monolayer of MoS2 with S replaced by O at 2.9 per nm², recoil ejection of Mo from the surface, Mo given momentum along the outward surface normal, 4 Mo-S and 2 Mo-O bonds to the rest of the surface, Δz = 1.66 Å below the highest atom, 1.40 nm² cell, 0 K
functional: r2SCAN molecular dynamics
remark: not checked against measurements; it probably has to squeeze past another atom
recoil energy threshold: 19.3 eV
ratio of threshold recoil energy to frozen-atom removal energy: 1.38

zinc-blende SiGe in #216, substitutional gold impurity at the silicon site (AuSi), an ordered alloy, charge 0, spin 1/2, about Cs symmetry, nucleus: Ge with 3 Si at 2.35 to 2.43 Å and 1 Au at 2.47 Å, 3.9 Å from the atom with the most spin
functional: PBEsol on HSE06 geometries
remark: not the lowest state that a search found; the ground state is unsure; sensitive to the k-mesh
net unpaired spin inside the atomic Voronoi polyhedron: 0.003 electrons

zinc-blende GaAs in F-43m, Sn on Ga's site next to a vacancy of As, net spin 1 μB at charge +1 and 0 μB at charge 0, in a metastable form at charge +1
functional: DFT (r2SCAN)
remark: one charge is never the lowest (negative U); one vibration describes it poorly; from an extrapolated curve; such barriers missed their lab check, and real ones can be far lower
Marcus-theory energy barrier to electron capture, initial charge +1: 0.03 eV
classical activation energy for hole capture at charge 0, from the CC diagram: 0.02 eV
Marcus-theory energy barrier to hole capture, initial charge 0: 0.02 eV

a-HfO2 between two TiN(001) contacts, Ti atom (bonded to 5 N at 2.01 to 2.16 Å; 2.2 Å from the defect's centre; in the electrode's outer plane) at an O vacancy (2.2 Å into the amorphous HfO2 from the electrode's outer plane) in a stack
functional: LAK ΔSCF on r2SCAN geometries
remark: atoms' shifts narrowly missed their lab check; one small model of the interface; the stack has a lower, rebuilt form; includes a wider rearrangement of the stack; atoms move off their sites
Ti 2p core-level shift relative to the same atom in the defect-free structure: -0.09 eV

amorphous mixed oxide of indium, gallium and zinc in the atomic proportions 2:3:1, O atom (bonded to 2 In and 1 Ga; 3.10 Å from the defect) at an O vacancy holding two H (charge 0; as two H on metals; the missing O was bonded to 2 In and 1 Ga; nearest metals Ga at 1.8 Å, In at 2.1 Å, In at 2.5 Å, Ga at 3.0 Å and Zn at 3.0 Å)
functional: LAK on r2SCAN geometries
remark: such values missed their lab check; a learned potential made the glass
nuclear quadrupole coupling constant C_Q of ¹⁷O: 5.34 MHz

aluminum nitride (AlN), beryllium–magnesium complex (BeAl–MgAl), charge -1, spin 1/2, about Cs symmetry, nucleus: N with 4 Al at 1.88 to 1.90 Å, 2.92 Å from the atom with the most spin, mean of 2 alike
functional: r2SCAN on HSE06 geometries
remark: in a test radical the isotropic part was over 25% off the all-electron value
¹⁴N Fermi contact hyperfine constant: 2.20 MHz
dipolar hyperfine coupling T of ¹⁴N (A∥ = A_iso + 2T): 1.97 MHz

hydrolytic cleavage in water of the silicon–fluorine bond on a halogen-etched silicon surface modeled as a Si(SiH3)3–F cluster, no additional explicit H2O molecules, 1 mol/L etchant, direct route without an adduct
functional: DLPNO-CCSD(T)/CBS//B3LYP-D4 plus ωB97M-V/SMD solvation
remark: this method missed its lab check; the change with temperature is unreliable
per-bond log10 TST rate (rate in s⁻¹) in water alone at T = 80 °C: -8.7
per-bond log10 TST rate (rate in s⁻¹) in water alone at T = 160 °C: -5.6

θ-aluminum oxide in #12, interstitial hafnium (Hf_i) diffusion, path: the lowest for long-range travel along one line, charge +2
functional: DFT (r2SCAN)
remark: depends on the cell's size; not checked against measurements
migration energy: 2.69 eV

amorphous mixed oxide of indium, gallium and zinc in the atomic proportions 1:3:2, Zn atom (bonded to 4 O; 3.47 Å from the defect) at interstitial H (charge -1; as H on metal; nearest metals In at 1.9 Å, Ga at 1.9 Å, Zn at 2.0 Å, Ga at 3.1 Å and Ga at 3.3 Å)
functional: LAK on r2SCAN geometries
remark: such values missed their lab check; a learned potential made the glass; usually not the lowest form at this charge
QCC C_Q for Zn-67: -17.8 MHz

Al vacancy near the SiO2/polar-Al0.25Ga0.75N interfaces, 3.1 Å from interface 1 toward the Al0.25Ga0.75N bulk, metal-polar (0001) Al0.25Ga0.75N/SiO2 boundary, bonds to 4 N
functional: HISS
remark: one site in one model; includes a wider rearrangement of the stack; not converged with the cell's size; the same calculation in HSE06 missed its lab check
thermodynamic charge transition level ε(-2/-3) referenced to the Al0.25Ga0.75N valence band maximum: 2.58 eV

(111)-oriented SrF2 surface, reaction Sr* + F* + HI(g) → SrI* + HF(g) at a top Sr atom (originally bonded to 7 F), 1.29 nm² surface cell
functional: RPBE//r2SCAN+rVV10
remark: not checked against measurements
ligand uptake energy (negative = exothermic): 0.03 eV

gaseous Ti(OH)2F2
functional: ωB97X-D3(BJ)
μ_tot: 3.31 D

cubic aluminum arsenide (AlAs) in #216, Cu_i at the 30° Al-core Shockley partial, Burgers vector 1/6⟨112⟩, line along ⟨110⟩, glide plane (111), core structure: glide set, with its core atoms paired along the line, one defect per 16.1 Å of line
functional: DFT (r2SCAN)
remark: not checked against measurements
+1/-1 charge-state transition energy in the bulk crystal, away from the dislocation, referenced to the bulk valence band edge: 1.80 eV

amorphous mixed oxide of indium, gallium and zinc in the atomic proportions 1:4:1, O atom (bonded to 3 Ga; 3.06 Å from the defect) at an O vacancy (charge 0; the missing O was bonded to 1 In and 3 Ga; nearest metals Ga at 1.5 Å, Ga at 2.0 Å, Ga at 2.4 Å, In at 2.5 Å and Ga at 3.2 Å)
functional: DFT (r2SCAN)
remark: not checked against measurements; a learned potential made the glass; with the core hole its sign may differ
initial-state O 1s core-level binding energy shift relative to the O average in the defect-free film: 0.64 eV
initial-state O 1s core-level shift (CLS) from the same atom's binding energy in the pristine structure: 0.14 eV

the reaction WF6* + H* → WF5* + HF* on W(110)
functional: harmonic transition-state theory on optB88-vdW//rev-vdW-DF2
remark: the same calculation in rev-vdW-DF2 missed its lab check on barriers; an adsorbed state has a lower form, perhaps behind a barrier; only an estimate, as no saddle converged; further bonds break past the saddle
200 °C forward rate constant per site at unit coverages, log10(k/s⁻¹): 4.4
300 °C forward rate constant per site at unit coverages, log10(k/s⁻¹): 5.9
400 °C forward rate constant per site at unit coverages, log10(k/s⁻¹): 6.9

GaN in P63mc, Cu on Ga's site at the perfect basal screw dislocation, Burgers vector 1/3⟨11-20⟩, line along ⟨11-20⟩, core structure: shuffle set, in the middle of a six-membered ring, one defect per 12.7 Å of line
functional: DFT (r2SCAN)
Cu nearest-neighbour distance at the dislocation core (q = -1): 2.01 Å
Löwdin Q(Cu), core site, charge state -1: 1.16 e
Hirshfeld moment on the Cu atom at the dislocation core (q = -1): 0.52 μ_B
lowest-energy site to core center distance (q = -1): 1.3 Å
percentage excess in Voronoi volume, in the pristine core, at its preferred site in charge state -1: 2.1 %

TaSi2 in P6222, Zr on Ta's site
functional: RPBE on r2SCAN geometries
remark: not checked against measurements
defect formation energy of dissolved Zr, chemical potentials fixed by bulk Zr and bulk Ta: -0.20 eV

vacuum-separated ZrO2 (010) slab containing 6 cation planes and constructed from the non-centrosymmetric orthorhombic structure (space group Pca2_1), c-polar, 2×1 surface cell (54 Å²), clean faces, 1 Al_Zr + 1 H_i, both at the outermost cation layer
functional: r2SCAN+rVV10
remark: not checked against measurements
average bond-vector distortion on doping, cation layer 1 counted from the dopant side: 0.27 Å
average bond-vector distortion on doping, cation layer 2 counted from the dopant side: 0.14 Å
average bond-vector distortion on doping, cation layer 3 counted from the dopant side: 0.05 Å
average bond-vector distortion on doping, cation layer 4 counted from the dopant side: 0.01 Å
average bond-vector distortion on doping, cation layer 5 counted from the dopant side: 0.00 Å
average bond-vector distortion on doping, cation layer 6 counted from the dopant side: 0.00 Å

amorphous In-Ga-Zn oxide (In:Ga:Zn = 3:2:1), In atom (bonded to 5 O at 2.09 to 2.23 Å), defect-free, quenched sample 6
functional: r2SCAN with semicore states
remark: such values missed their lab check, which had only other elements; a learned potential made the glass
C_Q(¹¹⁵In): -208 MHz

atomic P adsorbed on Al/Cu-terminated θ-CuAl2(101)
functional: rev-vdW-DF2
net QTAIM charge on the adsorbate: -1.77 e
adsorbate-induced work function change, one adsorbate per 1.41 nm²: -0.01 eV
ω_max of the adsorbate (harmonic): 246 cm^-1

monoclinic zirconium dioxide, substitutional cobalt impurity at the zirconium site (CoZr), charge 0, spin 5/2, about C1 symmetry, nucleus: O with 1 Co at 2.07 Å and 3 Zr at 2.16 to 2.28 Å, 2.07 Å from the atom with the most spin
functional: PBEsol on HSE06 geometries
isotropic part of the ¹⁷O hyperfine tensor: -8.79 MHz
¹⁷O anisotropic HFCC A_aniso (A∥ = A_iso + 2A_aniso): -3.64 MHz
¹⁷O quadrupolar coupling constant CQ: -1.84 MHz
net unpaired spin inside the atomic Voronoi polyhedron: 0.156 electrons

ZrO2/SiO2/Si(001), O atom (bonded to 2 Si at 1.65 to 1.66 Å with an angle of 140°; 2.6 Å from the defect's centre; 2.9 Å into the amorphous SiO2 from the Si/SiO2 interface at the channel's upper face) at an O vacancy (charge 0; 2.2 Å into the amorphous SiO2 from the Si/SiO2 interface at the channel's upper face) in a stack
functional: PBEsol ΔSCF on HSE06 geometries
remark: atoms' shifts narrowly missed their lab check; one small model of the interface
O 1s core-level shift relative to the same atom in the defect-free structure: -0.38 eV
initial-state term of ΔEB(O 1s) relative to the same atom in the defect-free model: -0.08 eV
ΔEB^final(O 1s), screening term only, vs. the same atom without the defect: -0.30 eV

amorphous mixed oxide of indium, gallium and zinc in the atomic proportions 2:1:3, O atom (bonded to 1 In and 2 Ga at 1.82 to 2.10 Å), pristine, quenched model 5
functional: LAK on r2SCAN geometries
remark: such values missed their lab check; a learned potential made the glass
nuclear quadrupole coupling constant C_Q of ¹⁷O: 3.55 MHz

cubic yttria in #206, aluminum–vacancy complex (AlY–VO), charge +2, C1 symmetry, local vibrational mode: the highest of 3
functional: DFT (r2SCAN)
remark: the structure may be metastable in r2SCAN
displacement angle θ relative to ⟨110⟩ (defect Al): 18 degrees

diamond(100) slab with Cl surface coverage of 19.8 atoms per square nanometre, built from the bare (2×1) surface with symmetric dimers, reaction HCl(g) → Cl(surface) + 1/2 H2(g), 1.01 nm² surface cell
functional: rev-vdW-DF2//r2SCAN+rVV10
remark: r2SCAN+rVV10 missed its lab check on metals; a rebuilt layer, which a real surface needn't reach; r2SCAN+rVV10's magnetism here may be an artefact
average reaction energy from zero to this coverage: 0.19 eV

reaction CH2CHCH* + O* → CHCHCH* + OH* on the Rh(100) surface
functional: rev-vdW-DF2
remark: not checked against measurements
reaction energy at infinite separation of the adsorbed species: -0.27 eV

β-gallium(III) oxide, silicon–titanium complex (SiGa–TiGa), charge +1, spin 1/2, on the Ga site with 4 O at a mean 1.84 Å and the Ga site with 6 O at a mean 2.00 Å, about Cs symmetry, nucleus: O with 2 Ga at 1.82 to 1.93 Å and 1 Ti at 2.00 Å, 2.0 Å from the atom with the most spin, mean of 2 alike
functional: hybrid DFT (HSE06)
integrated p spin density inside the atomic PAW sphere: -0.003 electrons

amorphous HfO2 surface with OH at an areal density of 6.7 nm⁻², N atom (in C7H12HfNO; bonded to 2 C and Hf) of the adsorbed product of the step O-Hf(C5H5)(NMe2)2* + H2O → O-Hf(C5H5)(NMe2)(OH)* + HNMe2 (earlier: HfCp(NMe2)3 binds at O-H and loses NMe2 as HNMe2), coverage = 0.84/nm2
functional: HSE06 ΔSCF on r2SCAN+rVV10 geometries
remark: its lab check passed, but had no case like this; one small patch, and a learned potential made the glass; the product may have lower forms
N 1s binding energy (referenced to the vacuum level of the adsorbate-free surface, calibrated to one measured line): 402.04 eV

cubic boron nitride (BN) in #216, silicon–silicon complex (SiB–SiB), charge +1, spin 1/2, about C2v symmetry, nucleus: N with 2 B at 1.52 Å and 2 Si at 1.71 Å, 1.71 Å from the atom with the most spin
functional: r2SCAN on HSE06 geometries
remark: in a test radical the isotropic part was over 25% off the all-electron value
¹⁴N Fermi contact hyperfine constant: 42.2 MHz
dipolar hyperfine coupling T of ¹⁴N (A∥ = A_iso + 2T): 4.41 MHz

cubic molybdenum (Mo) in #229, Al_Mo + H_i defect complex, separated by 4.76 Å, 1 host atom adjacent to both, 4 Mo around H, 108-site supercell
functional: DFT (r2SCAN)
remark: not checked against measurements
Eb (positive if bound): 0.050 eV

an O vacancy in amorphous InGaZnO4 (cooled at 3 K/ps), 168-atom sample no. 1
functional: DD-PBE0 + transition-state theory with r2SCAN prefactors
remark: a learned potential made the glass; not checked against measurements
log10 of the diffusion pre-exponential factor D0 in cm²/s, charge state +2, 100 to 400 °C: -0.6

regular Si-N bond near the interface of nitrided SiO2 on the polar faces of 4H-SiC, 1.6 Å into the amorphous SiO2 from interface 1, the Si face, (0001), of 4H-SiC against nitrided SiO2, total charge 0, reaction: Si-N + H2 → Si-H + H-N
functional: HISS
remark: one path at one site in one model; may include a change elsewhere in the stack; not checked against measurements
activation energy of the forward reaction: 2.34 eV
reverse energy barrier: 1.56 eV
ΔE = E_final − E_initial: 0.78 eV